Calculated properties

We ran transition-state theory on HSE06-D3(BJ)//r2SCAN+rVV10 on the reaction SiMe3(NMe2) → SiMe3* + NMe2* (with further changes of bonds; SiMe3(NMe2) = (dimethylamino)trimethylsilane) on amorphous HfO2 surface with an OH density of 6.7 nm⁻² (in-plane cell area 1.19 nm², pressure of the gas 10 Pa) (remark: r2SCAN+rVV10 missed its lab check on sticking probabilities; one patch of a glass that a learned potential made; with estimated vibrations) and found that its log10 of the surface reaction rate constant relative to the adsorbed state, k in s⁻¹, T = 250 °C is -3.3.

We ran transition-state theory on rev-vdW-DF2//r2SCAN+rVV10 on the reaction Ru(tmm)(CO)3 → Ru(tmm)(CO)2* + CO* (Ru(tmm)(CO)3 = tricarbonyl(trimethylenemethane)ruthenium) at a full inhibitor layer of ethanethiol (bound by EtSH → C2H5S* + ½ H2; 5.0 per nm²), less one molecule per cell, on clean TiN (100) facet (in-plane cell area 1.78 nm², pressure of the gas 10 Pa) (remark: not checked against measurements; a higher saddle may lie on the way; from a constrained structure, not a true saddle; with estimated vibrations) and found that its log10 of the surface reaction rate constant relative to the adsorbed state, k in s⁻¹, T = 250 °C is -9.3.

When the reaction [CHO2]* + Hf(NMe2)4 → NMe2* + [CHO2]Hf(NMe2)3 (Hf(NMe2)4 = tetrakis(dimethylamido)hafnium) at a full inhibitor layer of HCOOH (bound by HCOOH + NH2* → CHO2* + NH3; 4.3 per nm²), less one molecule per cell, on a-Si3N4 with 4.3 NH2/nm² and 4.3 NH/nm² (in-plane cell area 1.16 nm², pressure of the gas 10 Pa) is calculated with transition-state theory on HSE06-D3(BJ)//r2SCAN+rVV10 (remark: not checked against measurements; an unconfirmed saddle; its edge-sharing tetrahedra may be unusually reactive; one patch of a glass that a learned potential made; the slab has a lower form; with estimated vibrations), the log10 of the surface reaction rate constant relative to the adsorbed state, k in s⁻¹, T = 250 °C is 2.1.

We ran transition-state theory on rev-vdW-DF2//r2SCAN+rVV10 on the reaction O-H* + RuO4 → O-RuO3(OH)* on dried a-SiO2 with strained, exposed Si sites and 1.4 free OH/nm² (in-plane cell area 1.45 nm², pressure of the gas 10 Pa) (remark: this method missed its lab check on sticking probabilities; one patch of a glass that a learned potential made; the slab has a lower form; with estimated vibrations) and found that its log10 of the surface reaction rate constant relative to the adsorbed state, k in s⁻¹, T = 250 °C is -0.3.

We ran transition-state theory on rev-vdW-DF2//r2SCAN+rVV10 on the reaction Hf(NMe2)4 → Hf(NMe2)3* + NMe2* (Hf(NMe2)4 = tetrakis(dimethylamido)hafnium) at a full inhibitor layer of HCOOH (bound by HCOOH → CHO2* + ½ H2; 7.6 per nm²), less one molecule per cell, on bare Ru(0001) (1.57 nm² cell, gas at 10 Pa) (remark: not checked against measurements; the inhibitors move aside, over an unknown barrier; with estimated vibrations) and found that its log10 of the surface reaction rate constant relative to the adsorbed state, k in s⁻¹, T = 250 °C is -2.6.

We ran transition-state theory on HSE06-D3(BJ)//r2SCAN+rVV10 on the reaction MoOCl4 → MoOCl3* + Cl* on amorphous Al2O3 surface with an OH density of 7.2 nm⁻² (in-plane cell area 1.11 nm², pressure of the gas 10 Pa) (remark: r2SCAN+rVV10 missed its lab check on sticking probabilities; includes a surface proton's move; one patch of a glass that a learned potential made; the saddle may be that of another motion; the slab has a lower form; with estimated vibrations) and found that its log10 of the surface reaction rate constant relative to the adsorbed state, k in s⁻¹, T = 250 °C is 0.7.

We ran transition-state theory on optB88-vdW//r2SCAN+rVV10 on the reaction Mo(NtBu)2(NMe2)2 → Mo(NtBu)(NMe2)2* + NtBu* (Mo(NtBu)2(NMe2)2 = bis(tert-butylimido)bis(dimethylamido)molybdenum) at a full inhibitor layer of acetylacetone (enol) (bound by Hacac → C5H7O2* + ½ H2; 2.7 per nm²) on W (110), bare (in-plane cell area 1.48 nm², pressure of the gas 10 Pa) (remark: not checked against measurements; from a constrained structure, not a true saddle; with estimated vibrations) and found that its log10 of the surface reaction rate constant relative to the adsorbed state, k in s⁻¹, T = 250 °C is -72.4.